Computed values

We ran r²SCAN on Ba4TiRu3O12 (No. 166) (P = 7.5 GPa) and found that its (V − V_0)/V_0 is -4.734 %.
We ran PBEsol+D3(BJ) on CBrN (Pmmn) (at 1.5 GPa) (remark: without LO-TO splitting) and found that its highest optical phonon frequency at Γ is 2176 cm-1.
When Sb3SeS (No. 63) is calculated with r²SCAN (remark: doubtful), the mean density of states in a window of roughly ±0.2 eV centred on E_F is 0.290 states/eV per atom.
We ran PBEsol on Zn4SSe2Te (No. 121) (remark: without LO-TO splitting) and found that its highest optical phonon frequency at Γ is 296 cm-1.
We ran r²SCAN on Na2LiCa6N3S3 (No. 12) and found that its ρ is 2.494 g cm⁻³, its ⟨d_NN⟩ is 2.374 angstrom, its lattice constant a is 10.85 angstrom, its unit-cell parameter b is 6.689 angstrom, its c-axis lattice parameter is 7.952 angstrom and its lattice parameter β (conventional cell) is 94.83 degrees.
When C12H28NiP2Se4 (No. 14) is calculated with HSE06, the theoretical bandgap energy is 3.00 eV.
We ran HISS on C20H16 (No. 2) (P = 4.5 GPa) (remark: doubtful) and found that its CBM effective mass is 2.82 mₑ.
We ran PBEsol on MgMn2GeO6 (No. 146) and found that its volume per atom is 9.8 Å³/atom.
When Au9InSn2 (P-6m2) (-3% biaxial strain in the (0001) plane) is calculated with r²SCAN, the volume per atom is 20.4 Å³/atom.
We ran r²SCAN on TaMo2 (No. 227) (constrained to the TaCr2 lattice) and found that its theoretical bandgap energy is 0.00 eV.
When Be2Si2P3As (No. 1) (P1 ordering, 58% unlike pairs) is calculated with r²SCAN, the theoretical bandgap energy is 0.72 eV.
When Cu2ZnGeSe4 (No. 31) (-1.6% (100) biaxial strain) is calculated with PET-OMAD-S (machine-learned potential), the total energy per atom referenced to zero strain is 3.952 meV atom⁻¹ and the avg. in-plane stress (+ = tension) is -1.826 GPa.
When Zr6ZnBi2 (No. 189) is calculated with PBEsol, the lowest optical-branch frequency at the BZ center (negative for an imaginary mode) is 79.72 cm-1.
When AgCd2GaO4 (No. 5) is calculated with PBEsol, the energy difference ΔE with respect to the I-42m ordered configuration is 17.77 meV atom⁻¹.
We ran r²SCAN on Au2AgCu2In2 (No. 12) and found that its ρ is 11.88 g cm⁻³, its ⟨d_NN⟩ is 2.676 angstrom, its lattice constant a is 9.065 angstrom, its unit-cell parameter b is 4.221 angstrom, its c-axis lattice parameter is 6.360 angstrom and its lattice parameter β (conventional cell) is 99.59 degrees.
We ran PBEsol+D3(BJ) on Ga4P3Bi (No. 121) and found that its formation enthalpy is -0.19 eV/atom.
When a 2D sheet of NbSe2Cl2 is calculated with HSE12, the theoretical bandgap energy is 2.47 eV.
When γ′-TiCo3 (+3% (110) biaxial strain, out-of-plane dimension fixed) is calculated with LDA, the theoretical bandgap energy is 0.00 eV.
We ran HSE06+D3(BJ) on C6Cl6 (P21/c) and found that its volume per atom is 18.6 Å³/atom.
We ran r²SCAN+rVV10 on Ru4NiAl5 (No. 12) and found that its mean density of states in a window of roughly ±0.2 eV centred on E_F is 0.435 states/eV per atom.
When Ru2NiGa2 (No. 107) is calculated with MACE-MPA-0 (machine-learned potential), the lowest optical-branch frequency at the BZ center (negative for an imaginary mode) is 103.0 cm-1.
We ran HSE06 on Mn4FePtNi4 (No. 99) (-0.8% (001) biaxial strain) and found that its volume per atom is 13.1 Å³/atom.
When Nb2Co2GaAs (No. 122) (constrained to the Nb2Co2GaSb lattice) is calculated with HSE06, the theoretical bandgap energy is 1.08 eV.
When Sn5Ge2Pb3 (No. 160) is calculated with LDA (remark: doubtful), the mean density of states in a window of roughly ±0.2 eV centred on E_F is 0.235 states/eV per atom.